Computed values

1. clean TiN(100) versus NH<sub>2</sub>/NH-terminated amorphous Si<sub>3</sub>N<sub>4</sub> (4.3 and 4.3 nm⁻², respectively), initial uptake of bis(ethylcyclopentadienyl)ruthenium after the inhibitor aniline (100 Pa; a layer with a one-molecule gap in each cell wherever it stays), precursor pressure of 10 Pa: transition-state theory on optB88-vdW//r2SCAN+rVV10 (no better than guessing on published processes) (remark: r2SCAN+rVV10 missed its lab check on sticking probabilities; first steps on ideal surfaces, not a film's selectivity; one patch of a glass that a learned potential made; the slab has a lower form; this approach missed its lab check on selectivity; uptake on Si3N4 is rough; uptake on TiN(100) may be too low) log10 of the uptake rate on TiN(100) over that on Si3N4 (150 °C) -31.4, log10 of the uptake rate on TiN(100) over that on Si3N4 (250 °C) -25.3, log10 of the uptake rate on TiN(100) over that on Si3N4 (350 °C) -21.2